Computed values

Crystal	System	Theory	Remark	Result
amorphous InGaZnO4 of low density (5.24 g/cm³)	O atom (bonded to 1 In, 1 Ga and 1 Zn at 1.87 to 2.04 Å), defect-free, quenched sample 3	r2SCAN	such values missed their lab check; a learned potential made the glass	C_Q(¹⁷O) 5.27 MHz; electric field gradient asymmetry parameter 0.40
Al(OiPr)3 adsorbed on α-cristobalite SiO2(101) with 4.9 single silanols per nm²	adsorbed without dissociation, 0.61/nm²	ωB97M-V//r²SCAN+rVV10	the same calculation in r2SCAN+rVV10 missed its lab check; counts from the monomer, though the vapour can be largely dimers	adsorbate binding energy E_b (more negative = stronger binding) -2.12 eV
amorphous HfO2 with 6.7×10¹⁴ OH/cm²	reaction O-H* + Hf(OtBu)4 → O-Hf(OtBu)3* + tBuOH (Hf(OtBu)4 = tetrakis(tert-butoxo)hafnium) at a full inhibitor layer of (dimethylamino)trimethylsilane (bound by SiMe3(NMe2) + H* → SiC3H9* + C2H7N; 2.5 per nm²), less one molecule per cell,, in-plane cell area 1.19 nm²	ωB97M-V//r²SCAN+rVV10	not checked against measurements; crowded by its periodic images; one patch of a glass that a learned potential made	E_TS − E_IS, with the adsorbed state as initial state (IS) 1.54 eV